Formula; System; Method; Remark; Result
reaction Pt(MeCp)(CH3)2* → Pt(MeCp)(CH3)* + CH3* on Si-terminated PtSi(011) (axes b < a < c); -; r2SCAN+rVV10//rev-vdW-DF2; this method puts whole depositions too far uphill; reaction energy (each species adsorbed separately) -1.28 eV
Re(0001) with 1.0 Br per nm² on its terrace; etch step *ReBr + *Br → ReBr2(g) (the Re is an adatom, and takes Br from the terrace), 1.05 nm² cell; r2SCAN+rVV10; "not checked against measurements; the open-shell product is less sure"; "reaction energy (to the separated products) 6.33 eV; desorption energy of the gaseous product 6.07 eV"